Calculated properties

Calculations on CrAl2 (Pnma) with r²SCAN yield an interband ε2 (0.5 eV) of 84, an interband ε2 (0.75 eV) of 58, an interband ε2 (1 eV) of 40, an interband ε2 (1.25 eV) of 35, an interband ε2 (1.5 eV) of 32 and an interband ε2 (2 eV) of 22.
With r²SCAN, we obtain for La8IrPt2C (P2/m) an interband ε2 (0.5 eV) of 61, an interband ε2 (0.75 eV) of 38, an interband ε2 (1 eV) of 32, an interband ε2 (1.25 eV) of 28, an interband ε2 (1.5 eV) of 19 and an interband ε2 (2 eV) of 14.
Calculations on SrPd2Al9 (P6/mmm) with r²SCAN yield an interband ε2 (3 eV) of 17 and an interband ε2 (5 eV) of 3.9.
With r²SCAN, we obtain for Mg2Ir2Sn (Immm) an interband ε2 (0.5 eV) of 36, an interband ε2 (0.75 eV) of 24, an interband ε2 (1 eV) of 16, an interband ε2 (1.25 eV) of 14, an interband ε2 (1.5 eV) of 15 and an interband ε2 (2 eV) of 15.
Calculations on AgAuTe2 (C2/m) with r²SCAN+rVV10 yield an interband ε2 (3 eV) of 6.5 and an interband ε2 (5 eV) of 6.8.
Calculations on Lu3NiRh2 (P4/mmm) with r²SCAN yield an interband ε2 (0.5 eV) of 79, an interband ε2 (0.75 eV) of 48, an interband ε2 (1 eV) of 25, an interband ε2 (1.25 eV) of 18, an interband ε2 (1.5 eV) of 12 and an interband ε2 (2 eV) of 9.0.
Calculations on SrZnBi2 (I4/mmm) with r²SCAN+rVV10 yield an interband ε2 (0.5 eV) of 23, an interband ε2 (0.75 eV) of 13, an interband ε2 (1 eV) of 5.2, an interband ε2 (1.25 eV) of 3.2, an interband ε2 (1.5 eV) of 4.3 and an interband ε2 (2 eV) of 9.1.
With r²SCAN, we obtain for Pt6CuAl (P4/mmm) an interband ε2 (3 eV) of 14 and an interband ε2 (5 eV) of 5.0.